Simulation summary

optB86b-vdW on r²SCAN geometries predicts that Sn diffusing by the vacancy mechanism in Ti$_5$Si$_3$ (P6$_3$/mcm) (on the Ti sublattice, in a pair with one Ti vacancy) (remark: not checked against measurements; an upper bound; activation energies built on it missed their lab check) has a migration barrier (along [001]) of 2.50 eV, a upper bound on the migration barrier (in all three dimensions) of 3.51 eV and a top of the highest hop in which the guest moves (above the lowest guest-vacancy pair) of 0.78 eV.
transition-state theory on HSE06-D3(BJ)//r²SCAN+rVV10 gives the reaction GeH3* + H* → GeH2* + H2(g) (elimination from an adsorbed fragment; the group's H leaves with the other site's H) at the two atoms of one dimer (Ge-GeH3 and Ge-H) on Ge(001)-(2×1):H surface, apart from the reacting sites (A = 2.56 nm² per surface cell) (remark: not checked against measurements; a lower path may exist; may be too high, as the path was followed without spin) a log10 of the rate constant of crossing the barrier in s⁻¹ (300 °C) of -3.8, a log10 of the rate constant of crossing the barrier in s⁻¹ (400 °C) of -1.1 and a log10 of the rate constant of crossing the barrier in s⁻¹ (500 °C) of 0.9.
rev-vdW-DF2 gives RuCp2 adsorbed on Ru(0001) precovered with 10.1 H per nm² (in-plane cell area 1.59 nm²) (remark: the search may have missed a lower arrangement of the layer) a shortest bond from adsorbate C to surface Ru of 2.47 Å, a longest Ru-C bond length within the adsorbate of 2.21 Å and a longest C-C bond length within the adsorbate of 1.46 Å.
transition-state theory on HSE06-D3(BJ)//r²SCAN+rVV10 with a CCSD(T) cluster correction predicts that the etch step (*Si)3Si• + BCl3(g) → (*Si)3SiCl + BCl2(g) (the dangling bond taking Cl from BCl3) on Si(111) with a full layer of F, one on each top Si atom (surface area of 1.15 nm² per cell) (remark: this method missed its lab check on barriers; semilocal DFT tends to lower or remove radicals' barriers; the products lie above the transition state) has a log10 of the rate of crossing the barrier in s⁻¹ (from the gas at 1 Torr, per free site, 25 °C) of -14.7, a log10 of the rate of crossing the barrier in s⁻¹ (from the gas at 1 Torr, per free site, 250 °C) of -7.3, a log10 of the rate of crossing the barrier in s⁻¹ (from the gas at 1 Torr, per free site, 600 °C) of -3.2, a log10 of the rate constant of crossing the barrier in s⁻¹ (from the adsorbed state, 25 °C) of -8.5, a log10 of the rate constant of crossing the barrier in s⁻¹ (from the adsorbed state, 250 °C) of 0.7 and a log10 of the rate constant of crossing the barrier in s⁻¹ (from the adsorbed state, 600 °C) of 5.6.
LDA on r²SCAN+rVV10 geometries gives (111)-oriented polar orthorhombic Hf$_{0.5}$Zr$_{0.5}$O$_2$ (space group Pca2_1) between short-circuited (0001)-oriented ruthenium electrodes (6 cation planes thick, ordered alloy, hcp Ru strained to fit the film, abrupt single-domain model, polarization counted from cubic fluorite, with La in place of all the outermost cations and 1/2 O removed for each outermost cation at its top interface, polarized away from the top interface) (remark: not checked against measurements) an out-of-plane electric field in the film (negative if it opposes the polarization) of -3.2 MV/cm.
RPBE ΔSCF on r²SCAN+rVV10 geometries gives a Cl atom (in Cl3Si; bonded to Si, and to 2 Mo of the surface) of the adsorbed product of the step SiCl4 → SiCl3* + Cl* on clean Mo(110) (surface coverage 0.89 nm⁻²) (remark: not checked against measurements; the product may have lower forms) a core-level Cl 2p3/2 binding-energy shift (relative to Cl bonded to Si in gaseous SiCl4, after adding the adsorbate-free surface's work function) of -2.72 eV.
r²SCAN with HSE06 band edges gives In on the Dy site in C-type Dy₂O₃ (on the 8a site with 6 O neighbours at a mean 2.28 Å) a zero phonon line (hole capture at charge -2) of 4.42 eV, a relaxation energy (hole capture at charge -2) of 1.33 eV, a mean phonon energy (hole capture at charge -2) of 42 meV, a lower bound on the Huang Rhys factor (hole capture at charge -2) of 31.8, a classical barrier to nonradiative capture (hole capture at charge -2) of 1.79 eV and an emission width at 300 K (hole capture at charge -2) of 0.68 eV.
r2SCAN gives an O atom (neighbours Ga at 1.88 Å (which has 5 O), Zn at 2.00 Å (4 O), In at 2.12 Å (6 O); 2.57 Å from the defect) at an O vacancy holding two H (charge +1; as two H on metals; the missing O was bonded to 4 Zn; nearest metals Zn at 1.8 Å, Zn at 1.9 Å, Zn at 1.9 Å, Zn at 2.1 Å and Ga at 3.5 Å) in amorphous InGaZnO_x (In/Ga/Zn molar ratio 5/1/6) (remark: a learned potential made the glass; the structure isn't a minimum in HSE06; this form is never the stable one in HSE06) a net s spin on the atom (in its PAW sphere) of 0.002 electrons and a net p spin on the atom (in its PAW sphere) of 0.061 electrons.
PBEsol ΔSCF on r²SCAN+rVV10 geometries predicts that a C atom (in C6H19N2Si, which has no bond to the surface; bonded to 3 H and N; C-N 1.49 Å; one of 3 alike) of reacted SiMe2(NMe2)2 (turned into C6H19N2Si (with H from the slab, with no bond to the surface)) on fully oxygen-covered TiN(111), with the O adatoms extending the N sublattice and a third of them carrying H (surface coverage 1.08 nm⁻²) (remark: not checked against measurements; an idealized termination; other products may be lower; the hole is probably overscreened in this small cell; a charge-transfer final state, so the main line may lie higher) has a core-level C 1s binding-energy shift (relative to C bonded to 3 H and N in gaseous SiMe2(NMe2)2, after adding the adsorbate-free surface's work function) of -0.11 eV.
rev-vdW-DF2 gives the dissociation of adsorbed Al(CH$_3$)$_3$F into adsorbed Al(CH$_3$)$_2$F and CH$_3$ on the Al-terminated Al$_3$Ti(110) surface (remark: this method puts whole depositions too far uphill) a reaction energy (each species adsorbed separately) of -0.40 eV.
HSE06 predicts that oxygen vacancy near the a-SiO$_2$/a-InGaZnO$_4$ interface (model 2) (d = 3.0 Å from interface 2 into a-SiO$_2$, local coordination 2 × Si) (remark: one site in one model) has a net spin moment (charge state 0) of 0.00 μB and a shortest distance across the vacancy, Si-Si (charge state 0) of 2.39 Å.
r²SCAN with semicore states gives an In atom (bonded to 6 O at 2.13 to 2.22 Å) in amorphous InGaZnO_x (In/Ga/Zn molar ratio 4/1/1) (defect-free quenched configuration #2) (remark: such values missed their lab check, which had only other elements; a learned potential made the glass) a quadrupole coupling C_Q of ¹¹⁵In of 140 MHz.
B3LYP-D4/C-PCM with 12 explicit outer waters gives aqueous C5H10NO2S⁻ (singlet; ligand, in any protonation state: L-methioninate) a mean number of hydrogen bonds donated to the outer waters of 0.0 and a mean number of hydrogen bonds accepted from the outer waters of 6.7.
scalar-relativistic ωB97M-V predicts that a free pair of neutral tin and lanthanum atoms (ΔE = E$_{pair}$ − ΣE_atom, lowest electronic state identified) (remark: not checked against measurements) has an interaction energy (0.8 Å apart) of 760.8 eV, an interaction energy (0.9 Å apart) of 481.9 eV, an interaction energy (1 Å apart) of 309.0 eV, an interaction energy (1.1 Å apart) of 203.5 eV, an interaction energy (1.2 Å apart) of 137.9 eV and an interaction energy (1.3 Å apart) of 95.37 eV.
r²SCAN on r²SCAN+rVV10 geometries gives a surface Cu atom (bonded to 9 Cu, and to Cl and Mo of the adsorbate; 0.1 Å above the adsorbate-free surface's top heavy atom; one of 2 alike) beside the adsorbed product of the step MoCl5 → MoCl4* + Cl* on clean Cu(111) (surface coverage 1.14 nm⁻²) (remark: the product may have lower forms) a Bader charge of Cu (ground state) of 0.13 e and a Bader charge of Cu (with the core hole, counting its charge) of 0.64 e.
B3LYP-D4/C-PCM with 12 explicit outer waters gives In(H$_3$SiO$_4$)$_2$(H$_2$O)$_4$⁺ (aq) (octahedral, singlet, ligand bound by 2 O, protonated at O ×6; ligand, in any protonation state: silicate) a mean bond length from In to the ligand's O of 2.101 Å, a mean bond length from In to water of 2.257 Å, a number of hydrogen bonds donated to the outer waters of 10 and a number of hydrogen bonds accepted from the outer waters of 5.
rev-vdW-DF2 gives solid C14H36GeN8 (SMILES CN(C)C(=[N][Ge]([N]=C(N(C)C)N(C)C)([N](C)C)[N](C)C)N(C)C) (4 formula units per primitive cell of the P21/c molecular crystal) a mean Ge-N bond length of 1.851 Å, a shortest intermolecular N-H contact of 2.47 Å, a shortest intermolecular C-H contact of 2.66 Å and a shortest intermolecular H-H contact of 2.14 Å.
HSE06 ΔSCF on r²SCAN geometries gives a Ga atom (neighbours O at 1.85, 1.88, 1.91 and 2.01 Å; H at 1.63 Å; nearest metal In at 2.98 Å; 1.63 Å from the defect) at interstitial H (charge -1; as H on metal; nearest metals Ga at 1.6 Å, In at 1.9 Å, Ga at 2.7 Å, Zn at 3.1 Å and Ga at 3.2 Å) in amorphous InGaZnO_x (In/Ga/Zn molar ratio 2/2/1) (remark: not checked against measurements; a learned potential made the glass; usually not the lowest form at this charge; without the cell's charged background, about 0.2 eV higher per unit of positive charge) a core-level Ga 2p binding-energy shift (relative to its element's mean in the defect-free film) of -0.46 eV.
r²SCAN+rVV10 gives initially unpassivated aluminum (111) surface with fluorine adsorbed to an areal density of 29.0 atoms/nm² (surface area of 0.83 nm² per cell) (remark: a rebuilt layer, which a real surface needn't reach; from a provisional projection) a mean F-Al ICOHP (added F bonded to 2 Al, with at least one of those over 0.6 Å above it) of -5.08 eV and a mean F-Al bond order ICOBI (added F bonded to 2 Al, with at least one of those over 0.6 Å above it) of 0.37.
PBEsol on HSE06 geometries predicts that the model's only Ge atom bonded to two Ge, one H and one O in the Ge in a stack of Ge(001)–SiO$_2$ interface (remark: atoms' shifts narrowly missed their lab check; one small model of the interface) has an initial-state Ge 2p binding-energy shift (relative to the mean line inside the Ge) of -0.04 eV.
ωB97M-V//r²SCAN+rVV10 predicts that the ligand transfer F* + AlCl(CH3)2 → Cl* + AlF(CH3)2, which hands Cl to a top Ga atom (originally bonded to 3 F and 2 O; already with 1 Cl in place of as many F) on fluorinated β-Ga$_2$O$_3$(010) with 11.6 F/nm² (surface area of 1.37 nm² per cell) (remark: not checked against measurements; the surface is metastable, as it has a lower form) has an adsorption energy before reaction (negative if bound) of -2.08 eV.
rev-vdW-DF2 predicts that the sublimation 1/2 Al2(NHtBu)2Cl4(s) → AlC4Cl2H10N(g) (molecular crystal, space group P21/c, 2 formula units per primitive cell, hypothetical packing copied from the Ga analogue) (remark: this method missed its lab check on differences between like compounds; this functional's sublimation energies depend on the pseudopotentials) has a static sublimation energy (no vibrations) of 198.8 kJ/mol and a sublimation enthalpy at 298 K of 192.7 kJ/mol.
B2GP-PLYP-D3(BJ)//ωB97X-D3(BJ) predicts that the gas-phase dissociative electron attachment e⁻ + SiHEt2 → SiHEt⁻ + C2H5 (remark: not checked against measurements) has a thermochemical threshold energy at 0 K of 1.83 eV.
DLPNO-CCSD(T)/CBS//B3LYP-D4 plus ωB97M-V/SMD solvation with no outer waters gives the formation of [Ag(C$_3$H$_4$N$_2$)(H$_2$O)$_3$]⁺ from [Ag(H$_2$O)$_5$]⁺ and C$_3$H$_4$N$_2$ in water with loss of 2 H$_2$O (ligand, in any protonation state: pyrazole) (remark: the same calculation in ωB97M-V/SMD missed its lab check; the method's mean absolute error on like measurements is 9.5 log units; a structure keeps a stray imaginary mode) a log10 of the binding constant at 25 °C of 4.5.
r2SCAN gives MgO (Fm$\bar{3}$m) (under [111] uniaxial tensile stress) (remark: past the first instability in r2SCAN) a shortest Mg-O distance (among the unstrained crystal's neighbours, at the highest stress) of 2.47 Å and a longest Mg-O distance (among the unstrained crystal's neighbours, at the highest stress) of 2.47 Å.
scalar-relativistic Hartree-Fock gives a free pair of neutral yttrium and rhenium atoms (ΔE = E$_{pair}$ − ΣE_atom, lowest electronic state identified) (remark: not checked against measurements; lacks spin-orbit coupling, which matters here) an interaction energy (1.8 Å apart) of 6.862 eV, an interaction energy (2 Å apart) of 3.286 eV and an interaction energy (2.2 Å apart) of 1.668 eV.
rev-vdW-DF2 predicts that Al(CH$_3$)(ads) on Rh(211) (remark: this method missed its lab check) has a formation energy (against Al(s), CH4(g) and H2(g)) of -2.00 eV.
rev-vdW-DF2 on r²SCAN+rVV10 geometries predicts that one He atom in a-InGaZnO$_4$ (lowest-energy solute site in one amorphous cell, centred 2.49 Å from the nearest atom of the solute-free host, minimum solute–host separation r(He–O) = 2.55 Å) (remark: not checked against measurements; a learned potential made the glass) has a solution energy (from the free gas, negative if bound) of 0.12 eV.
transition-state theory on rev-vdW-DF2//r²SCAN+rVV10 (no better than guessing on published processes) gives the initial uptake of tricarbonyl(trimethylenemethane)ruthenium after the inhibitor butanal (100 Pa; a full layer wherever it stays) on unterminated Ru(0001) vs. β-Si$_3$N$_4$(0001) functionalized with OH at 6.0/nm² and NH at 6.0/nm² (p$_{precursor}$ = 10 Pa) (remark: this method missed its lab check on sticking probabilities; first steps on ideal surfaces, not a film's selectivity; the limits are for a further step that takes 1 s or no time; the slab has a lower form; this approach missed its lab check on selectivity; uptake on Ru(0001) may be too high; uptake on hydroxylated Si3N4 may be too low) a lower limit of log10 of the uptake rate on Ru(0001) over that on hydroxylated Si3N4 (250 °C) of 1.7, a lower limit of log10 of the uptake rate on Ru(0001) over that on hydroxylated Si3N4 (350 °C) of 1.3, a upper limit of log10 of the uptake rate on Ru(0001) over that on hydroxylated Si3N4 (250 °C) of 4.1 and a upper limit of log10 of the uptake rate on Ru(0001) over that on hydroxylated Si3N4 (350 °C) of 4.4.
transition-state theory on HSE06-D3(BJ)//r²SCAN+rVV10 predicts that the reaction Hf(NMe2)4 → HfC8H24N4(H)* (in which the surface's O-H bond parts, with what it took from the surface in brackets; Hf(NMe2)4 = tetrakis(dimethylamido)hafnium) at a full inhibitor layer of benzenethiol (bound by PhSH + OH* → C6H5S* + H2O; 4.2 per nm²) on amorphous HfO$_2$ surface bearing 6.7 OH groups per nm² (supercell area 1.19 nm², p$_{gas}$ = 10 Pa) (remark: not checked against measurements; an unconfirmed saddle; one patch of a glass that a learned potential made; other bonds change too; with estimated vibrations) has a Arrhenius activation energy of the reaction from the adsorbed state (250 °C) of 2.52 eV, a log10 of the rate constant of the reaction from the adsorbed state in s⁻¹ (250 °C) of -14.4 and a log10 of the forward rate per site in s⁻¹, ignoring the reverse reaction (250 °C) of -22.5.
HSE06 predicts that a peroxy linkage formed by self-trapped holes (charge state +2) in an amorphous oxide of In and Zn in the atomic ratio 1:2 (within a few Å of a VBM O site, initial bonds: O–Zn 1.87 Å, O–Zn 1.90 Å, O–Zn 1.92 Å) (remark: a learned potential made the glass; not checked against measurements, and a related check on crystals missed; one site in one model) has a transition level below conduction band (+2/0) of 1.23 eV and a transition level above valence band (+2/0) of 0.82 eV.
ωB97M-V//ωB97X-D3(BJ) gives the gas-phase dissociative electron attachment e⁻ + Sn(CH2SiMe3)Cl3 → Sn(CH2SiMe3)Cl2⁻ + Cl (remark: not checked against measurements) a thermochemical threshold energy at 0 K of 0.59 eV.